Simulation summary

Q: What does r²SCAN give for a Ga atom (neighbours O at 1.81, 1.83 and 1.94 Å; H at 1.58 Å; nearest metal Zn at 3.06 Å; 1.58 Å from the defect) at an O vacancy holding one H (charge -1; as H on metal; the missing O was bonded to 1 In, 1 Ga and 1 Zn; nearest metals Zn at 1.6 Å, Ga at 2.0 Å, In at 2.5 Å, Ga at 3.2 Å and Zn at 3.7 Å) in low-density amorphous structure of InGaZnO4 at 4.75 grams per cubic centimetre (remark: not checked against measurements; a learned potential made the glass; metals trap two of the electrons, and in HSE06 such forms are almost never as stable as charge +1; without the cell's charged background, about 0.2 eV higher per unit of positive charge; with the core hole its sign may differ)?
A: The initial-state Ga 1s core-level binding energy shift relative to the Ga average in the defect-free film is 0.24 eV and the initial-state chemical shift of the Ga 1s XPS binding energy from the same atom's defect-free value is -0.02 eV.

Task: estimate the r²SCAN result for a Ga atom (bonded to 5 O; 3.16 Å from the defect) at an O vacancy holding one H (charge -1; as H on metal; the missing O was bonded to 3 Ga; nearest metals Ga at 1.6 Å, Ga at 1.6 Å, Ga at 2.1 Å, Ga at 3.3 Å and Ga at 3.4 Å) in amorphous Ga2O3 (remark: not checked against measurements; a learned potential made the glass; metals trap two of the electrons, and in HSE06 such forms are almost never as stable as charge +1; without the cell's charged background, about 0.2 eV higher per unit of positive charge; with the core hole its sign may differ).
Answer: initial-state Ga 1s core-level binding energy shift relative to the Ga average in the defect-free film 0.15 eV and initial-state chemical shift of the Ga 1s XPS binding energy from the same atom's defect-free value 0.04 eV